Task: estimate the r²SCAN+rVV10 result for C8H12N6O3 (P-1).
Answer: mean Bader charge (C) 0.92 e, mean Bader charge (H) 0.34 e, mean Bader charge (O) -1.23 e and mean Bader charge (N) -1.30 e

Q: What does r2SCAN give for Y$_3$In$_5$S$_{12}$ (P2$_1$/m, No. 11)?
A: The mean Bader charge (Y) is 2.03 e, the mean Bader charge (In) is 1.44 e and the mean Bader charge (S) is -1.11 e.

Q: What does r2SCAN give for Sc2Co12P7 (P-6)?
A: The mean Bader charge (Sc) is 1.63 e, the mean Bader charge (Co) is 0.11 e and the mean Bader charge (P) is -0.66 e.

Q: What does r2SCAN give for T1-phase NaNbO$_3$?
A: The mean Bader charge (Na) is 0.89 e, the mean Bader charge (Nb) is 2.91 e and the mean Bader charge (O) is -1.27 e.

Q: What does r²SCAN+rVV10 give for RbSrTaS$_4$ (P2$_1$/m, No. 11)?
A: The mean Bader charge (Rb) is 0.84 e, the mean Bader charge (Sr) is 1.56 e, the mean Bader charge (Ta) is 2.04 e and the mean Bader charge (S) is -1.11 e.

Task: estimate the r2SCAN result for HoFe₂Si₂ (I4/mmm, tetragonal).
Answer: mean Bader charge (Ho) 1.58 e, mean Bader charge (Fe) 0.04 e and mean Bader charge (Si) -0.83 e

Task: estimate the r²SCAN+U+rVV10 result for K2VBr5 (C2).
Answer: mean Bader charge (K) 0.87 e, mean Bader charge (V) 1.59 e and mean Bader charge (Br) -0.67 e

Q: What does r2SCAN give for Ni$_{15}$RhGe$_4$ (P4/mmm, No. 123)?
A: The mean Bader charge (Ni) is -0.03 e, the mean Bader charge (Rh) is -0.29 e and the mean Bader charge (Ge) is 0.20 e.

Q: What does r2SCAN give for CoAsTe (P2$_1$3, No. 198)?
A: The mean Bader charge (Co) is 0.17 e, the mean Bader charge (As) is -0.19 e and the mean Bader charge (Te) is 0.02 e.

Q: What does r²SCAN+U give for NaVSi2O6 (C2/c)?
A: The mean Bader charge (Na) is 0.89 e, the mean Bader charge (V) is 2.02 e, the mean Bader charge (Si) is 3.33 e and the mean Bader charge (O) is -1.60 e.

Task: estimate the r2SCAN result for La$_3$Ru$_2$Ga$_2$ (P2$_1$/m, No. 11).
Answer: mean Bader charge (La) 1.20 e, mean Bader charge (Ru) -1.18 e and mean Bader charge (Ga) -0.62 e

Q: What does r2SCAN give for BaCuP (P6$_3$/mmc, No. 194)?
A: The mean Bader charge (Ba) is 1.30 e, the mean Bader charge (Cu) is -0.01 e and the mean Bader charge (P) is -1.28 e.

Q: What does r2SCAN give for TaNi$_{15}$Zn$_4$ (P4/mmm, No. 123)?
A: The mean Bader charge (Ta) is 1.36 e, the mean Bader charge (Ni) is -0.17 e and the mean Bader charge (Zn) is 0.32 e.

Q: What does r2SCAN give for BaSrPd (Imma, No. 74)?
A: The mean Bader charge (Ba) is 0.97 e, the mean Bader charge (Sr) is 0.86 e and the mean Bader charge (Pd) is -1.83 e.

Q: What does r2SCAN give for CaLaAg (P-62m)?
A: The mean Bader charge (Ca) is 1.19 e, the mean Bader charge (La) is 0.73 e and the mean Bader charge (Ag) is -1.92 e.

Task: estimate the r2SCAN result for HfTiFe$_2$ (Fm$\bar{3}$m, No. 225).
Answer: mean Bader charge (Hf) 1.32 e, mean Bader charge (Ti) 1.32 e and mean Bader charge (Fe) -1.32 e

Task: estimate the r²SCAN+rVV10 result for C₈H₆BrNS₂ (P2₁, #4).
Answer: mean Bader charge (C) 0.05 e, mean Bader charge (H) 0.08 e, mean Bader charge (N) -1.26 e, mean Bader charge (S) 0.23 e and mean Bader charge (Br) -0.10 e

Task: estimate the r2SCAN result for Zr$_6$InC (R$\bar{3}$, No. 148).
Answer: mean Bader charge (Zr) 0.65 e, mean Bader charge (In) -1.49 e and mean Bader charge (C) -2.39 e

Q: What does r2SCAN give for TaMn2B4 (Immm)?
A: The mean Bader charge (Ta) is 1.61 e, the mean Bader charge (Mn) is 0.72 e and the mean Bader charge (B) is -0.76 e.

Q: What does r2SCAN give for HfTi3C2S2 (P3m1)?
A: The mean Bader charge (Hf) is 1.85 e, the mean Bader charge (Ti) is 1.66 e, the mean Bader charge (C) is -2.08 e and the mean Bader charge (S) is -1.33 e.

Q: What does r2SCAN give for YMg$_2$Pt$_2$ (I4/mmm, No. 139)?
A: The mean Bader charge (Y) is 1.86 e, the mean Bader charge (Mg) is 1.52 e and the mean Bader charge (Pt) is -2.45 e.

Q: What does r2SCAN give for NaGaCr$_2$O$_8$ (C2/m, No. 12)?
A: The mean Bader charge (Na) is 0.91 e, the mean Bader charge (Ga) is 2.09 e, the mean Bader charge (Cr) is 2.22 e and the mean Bader charge (O) is -0.93 e.

Q: What does r²SCAN+rVV10 give for CuCd2GaSe4 (I-42m)?
A: The mean Bader charge (Cu) is 0.43 e, the mean Bader charge (Cd) is 0.79 e, the mean Bader charge (Ga) is 1.08 e and the mean Bader charge (Se) is -0.77 e.

Task: estimate the r2SCAN result for LaNiPdGe$_2$ (I$\bar{4}$m2, No. 119).
Answer: mean Bader charge (La) 1.58 e, mean Bader charge (Ni) -0.24 e, mean Bader charge (Pd) -0.68 e and mean Bader charge (Ge) -0.33 e